Calculated properties

With rev-vdW-DF2, we obtain for the reaction cyclo[C(CH3)(SiH2)CHCHCHCH]* → (MeCp)* + SiH2* on Si-terminated ZrSi2(021) (axes c < a < b) a d(C–Si) at the transition state for the bond being cleaved of 2.50 Å, an abs(ν_imag) at the TS, rigid slab of 203 cm⁻¹, a Q_ads^TS (Bader, net) of -0.78 e and a ZPVE correction to the forward barrier height of -0.04 eV.